BaCaHfZrO6 in F-43m by r2SCAN shifted to the HSE06 gap → static index of refraction (electronic only) 2.00, high-frequency dielectric constant 3.99, refractive index at 589 nm 2.04, Abbe coefficient 37, direct optical absorption onset E$_{onset}$ at 1 μm⁻¹ 5.26 eV, calculated energy difference ΔE (absorption onset minus band gap) 0.27 eV
As1 Li1 Se2 in P1, #1 by r2SCAN shifted to the HSE06 gap → static index of refraction (electronic only) 3.18, high-frequency dielectric constant 10.1, refractive index at 589 nm 3.93, double refraction at long wavelengths 0.286, birefringence at 589 nm 0.543, direct optical absorption onset E$_{onset}$ at 1 μm⁻¹ 1.46 eV
Ce1 Gd1 O2 Te1 in I4mm, #107 by r2SCAN shifted to the HSE06 gap → static index of refraction (electronic only) 2.38, high-frequency dielectric constant 5.65, refractive index at 589 nm 2.50, double refraction at long wavelengths 0.113, birefringence at 589 nm 0.101, direct optical absorption onset E$_{onset}$ at 1 μm⁻¹ 2.50 eV
C15H12Cl2O2 in P-1 by r2SCAN+rVV10 shifted to the HSE06 gap → static index of refraction (electronic only) 1.78, high-frequency dielectric constant 3.16, refractive index at 589 nm 1.82, double refraction at long wavelengths 0.362, birefringence at 589 nm 0.406, Abbe coefficient 25
ordered CdSe$_{0.8}$S$_{0.2}$ in P3m1, #156 by r2SCAN+rVV10 shifted to the HSE06 gap → static index of refraction (electronic only) 2.43, high-frequency dielectric constant 5.93, refractive index at 589 nm 2.64, double refraction at long wavelengths 0.012, birefringence at 589 nm 0.059, direct optical absorption onset E$_{onset}$ at 1 μm⁻¹ 1.66 eV
Cl6 Li1 Ru1 in C2/m, #12 by r2SCAN+rVV10 shifted to the HSE06 gap → static index of refraction (electronic only) 2.50, high-frequency dielectric constant 6.26, refractive index at 589 nm 3.21, double refraction at long wavelengths 0.200, birefringence at 589 nm 0.633, direct optical absorption onset E$_{onset}$ at 1 μm⁻¹ 1.62 eV
B2 Mn1 O6 Pb2 in C2/m, #12 by r2SCAN+U shifted to the HSE06 gap → static index of refraction (electronic only) 2.13, high-frequency dielectric constant 4.54, refractive index at 589 nm 2.20, double refraction at long wavelengths 0.151, birefringence at 589 nm 0.174, Abbe coefficient 23
Na2 Pa1 S6 Sc2 in C2/m, #12 by r2SCAN shifted to the HSE06 gap → static index of refraction (electronic only) 2.32, high-frequency dielectric constant 5.36, refractive index at 589 nm 2.09, double refraction at long wavelengths 0.289, birefringence at 589 nm 0.110, direct optical absorption onset E$_{onset}$ at 1 μm⁻¹ 1.64 eV
B2 Ca1 Mn1 O5 in P2$_{1}$/c, #14 by r2SCAN+U shifted to the HSE06 gap → static index of refraction (electronic only) 1.72, high-frequency dielectric constant 2.95, refractive index at 589 nm 1.74, double refraction at long wavelengths 0.030, birefringence at 589 nm 0.030, Abbe coefficient 55
Al2 Br6 I2 Mn1 in C2/m, #12 by r2SCAN+U+rVV10 shifted to the HSE06 gap → static index of refraction (electronic only) 1.86, high-frequency dielectric constant 3.45, refractive index at 589 nm 1.90, double refraction at long wavelengths 0.109, birefringence at 589 nm 0.126, Abbe coefficient 29
Ce1 Cl6 K1 Pb1 in P$\bar{3}$1c, #163 by r2SCAN+U shifted to the HSE06 gap → static index of refraction (electronic only) 1.63, high-frequency dielectric constant 2.66, refractive index at 589 nm 1.65, double refraction at long wavelengths 0.040, birefringence at 589 nm 0.043, Abbe coefficient 49
C10H12IN3O in P-1 by r2SCAN+rVV10 shifted to the HSE06 gap → static index of refraction (electronic only) 1.86, high-frequency dielectric constant 3.46, refractive index at 589 nm 1.93, double refraction at long wavelengths 0.449, birefringence at 589 nm 0.542, Abbe coefficient 14
Cl8 Cu1 Na1 Sc2 in P$\bar{1}$, #2 by r2SCAN+rVV10 shifted to the HSE06 gap → static index of refraction (electronic only) 1.83, high-frequency dielectric constant 3.33, refractive index at 589 nm 1.88, double refraction at long wavelengths 0.138, birefringence at 589 nm 0.197, direct optical absorption onset E$_{onset}$ at 1 μm⁻¹ 3.10 eV
Ag3 As1 Br2 F6 in C2/m, #12 by r2SCAN shifted to the HSE06 gap → static index of refraction (electronic only) 1.78, high-frequency dielectric constant 3.16, refractive index at 589 nm 1.82, double refraction at long wavelengths 0.092, birefringence at 589 nm 0.102, Abbe coefficient 28
Ba1 Bi1 F7 Mg1 in P2$_{1}$/c, #14 by r2SCAN shifted to the HSE06 gap → static index of refraction (electronic only) 1.61, high-frequency dielectric constant 2.59, refractive index at 589 nm 1.63, double refraction at long wavelengths 0.021, birefringence at 589 nm 0.022, Abbe coefficient 54
C5H6F6O2 in P1 by r2SCAN+rVV10 shifted to the HSE06 gap → static index of refraction (electronic only) 1.47, high-frequency dielectric constant 2.16, refractive index at 589 nm 1.48, double refraction at long wavelengths 0.038, birefringence at 589 nm 0.039, Abbe coefficient 99